DFT results

At the r2SCAN+U level, Bi2NiGaO6 (R3) shows a phonon contribution to the Helmholtz free energy (T = 50 K) of 55 meV per atom, a phonon contribution to the Helmholtz free energy (T = 100 K) of 52 meV per atom, a phonon contribution to the Helmholtz free energy (T = 200 K) of 41 meV per atom, a phonon contribution to the Helmholtz free energy (T = 298 K) of 21 meV per atom, a phonon contribution to the Helmholtz free energy (T = 600 K) of -78 meV per atom and a phonon contribution to the Helmholtz free energy (T = 1000 K) of -266 meV per atom.
At the DFT (r2SCAN) level, hexagonal Cl2 Eu7 F12 (#174) shows a phonon contribution to the Helmholtz free energy (T = 50 K) of 35 meV per atom, a phonon contribution to the Helmholtz free energy (T = 100 K) of 32 meV per atom, a phonon contribution to the Helmholtz free energy (T = 200 K) of 14 meV per atom, a phonon contribution to the Helmholtz free energy (T = 298 K) of -13 meV per atom, a phonon contribution to the Helmholtz free energy (T = 600 K) of -140 meV per atom and a phonon contribution to the Helmholtz free energy (T = 1000 K) of -367 meV per atom.
At the DFT (r2SCAN) level, Na6ZnS4 (P63mc) shows a phonon contribution to the Helmholtz free energy (T = 50 K) of 32 meV per atom, a phonon contribution to the Helmholtz free energy (T = 100 K) of 28 meV per atom, a phonon contribution to the Helmholtz free energy (T = 200 K) of 10 meV per atom, a phonon contribution to the Helmholtz free energy (T = 298 K) of -18 meV per atom, a phonon contribution to the Helmholtz free energy (T = 600 K) of -149 meV per atom and a phonon contribution to the Helmholtz free energy (T = 1000 K) of -382 meV per atom.
At the DFT (r2SCAN) level, trigonal Bi1 Ir1 Mg1 O6 (#163) shows a phonon contribution to the Helmholtz free energy (T = 50 K) of 66 meV per atom, a phonon contribution to the Helmholtz free energy (T = 100 K) of 64 meV per atom, a phonon contribution to the Helmholtz free energy (T = 200 K) of 55 meV per atom, a phonon contribution to the Helmholtz free energy (T = 298 K) of 39 meV per atom, a phonon contribution to the Helmholtz free energy (T = 600 K) of -47 meV per atom and a phonon contribution to the Helmholtz free energy (T = 1000 K) of -217 meV per atom.
According to DFT (r2SCAN), rhombohedral Cd1 O6 Pt1 Sr3 (#167) has a phonon contribution to the Helmholtz free energy (T = 50 K) of 52 meV per atom, a phonon contribution to the Helmholtz free energy (T = 100 K) of 50 meV per atom, a phonon contribution to the Helmholtz free energy (T = 200 K) of 38 meV per atom, a phonon contribution to the Helmholtz free energy (T = 298 K) of 17 meV per atom, a phonon contribution to the Helmholtz free energy (T = 600 K) of -86 meV per atom and a phonon contribution to the Helmholtz free energy (T = 1000 K) of -280 meV per atom.
At the r2SCAN+rVV10 level, UH4C8O6 (P-1) shows a phonon contribution to the Helmholtz free energy (T = 50 K) of 164 meV per atom, a phonon contribution to the Helmholtz free energy (T = 100 K) of 162 meV per atom, a phonon contribution to the Helmholtz free energy (T = 200 K) of 155 meV per atom, a phonon contribution to the Helmholtz free energy (T = 298 K) of 144 meV per atom, a phonon contribution to the Helmholtz free energy (T = 600 K) of 85 meV per atom and a phonon contribution to the Helmholtz free energy (T = 1000 K) of -34 meV per atom.
At the DFT (r2SCAN) level, hexagonal Cu6 Ge1 Nb1 S8 (#186) shows a phonon contribution to the Helmholtz free energy (T = 50 K) of 38 meV per atom, a phonon contribution to the Helmholtz free energy (T = 100 K) of 35 meV per atom, a phonon contribution to the Helmholtz free energy (T = 200 K) of 19 meV per atom, a phonon contribution to the Helmholtz free energy (T = 298 K) of -8 meV per atom, a phonon contribution to the Helmholtz free energy (T = 600 K) of -130 meV per atom and a phonon contribution to the Helmholtz free energy (T = 1000 K) of -352 meV per atom.
At the DFT (r2SCAN) level, M-NdNbO4 shows a phonon contribution to the Helmholtz free energy (T = 50 K) of 65 meV per atom, a phonon contribution to the Helmholtz free energy (T = 100 K) of 64 meV per atom, a phonon contribution to the Helmholtz free energy (T = 200 K) of 54 meV per atom, a phonon contribution to the Helmholtz free energy (T = 298 K) of 36 meV per atom, a phonon contribution to the Helmholtz free energy (T = 600 K) of -54 meV per atom and a phonon contribution to the Helmholtz free energy (T = 1000 K) of -228 meV per atom.
According to DFT (r2SCAN), hexagonal Cd1 Cu1 Dy1 (#189) has a phonon contribution to the Helmholtz free energy (T = 50 K) of 19 meV per atom, a phonon contribution to the Helmholtz free energy (T = 100 K) of 12 meV per atom, a phonon contribution to the Helmholtz free energy (T = 200 K) of -16 meV per atom, a phonon contribution to the Helmholtz free energy (T = 298 K) of -55 meV per atom, a phonon contribution to the Helmholtz free energy (T = 600 K) of -221 meV per atom and a phonon contribution to the Helmholtz free energy (T = 1000 K) of -501 meV per atom.
At the DFT (r2SCAN) level, trigonal In3 N2 Sc9 (#164) shows a phonon contribution to the Helmholtz free energy (T = 50 K) of 39 meV per atom, a phonon contribution to the Helmholtz free energy (T = 100 K) of 36 meV per atom, a phonon contribution to the Helmholtz free energy (T = 200 K) of 21 meV per atom, a phonon contribution to the Helmholtz free energy (T = 298 K) of -4 meV per atom, a phonon contribution to the Helmholtz free energy (T = 600 K) of -123 meV per atom and a phonon contribution to the Helmholtz free energy (T = 1000 K) of -340 meV per atom.
At the r2SCAN+rVV10 level, Bi2MgF12 (P-1) shows a phonon contribution to the Helmholtz free energy (T = 50 K) of 52 meV per atom, a phonon contribution to the Helmholtz free energy (T = 100 K) of 49 meV per atom, a phonon contribution to the Helmholtz free energy (T = 200 K) of 35 meV per atom, a phonon contribution to the Helmholtz free energy (T = 298 K) of 13 meV per atom, a phonon contribution to the Helmholtz free energy (T = 600 K) of -95 meV per atom and a phonon contribution to the Helmholtz free energy (T = 1000 K) of -295 meV per atom.
According to r2SCAN+U, cubic Ga1 Ni2 O4 (#227) has a phonon contribution to the Helmholtz free energy (T = 50 K) of 64 meV per atom, a phonon contribution to the Helmholtz free energy (T = 100 K) of 63 meV per atom, a phonon contribution to the Helmholtz free energy (T = 200 K) of 56 meV per atom, a phonon contribution to the Helmholtz free energy (T = 298 K) of 41 meV per atom, a phonon contribution to the Helmholtz free energy (T = 600 K) of -42 meV per atom and a phonon contribution to the Helmholtz free energy (T = 1000 K) of -208 meV per atom.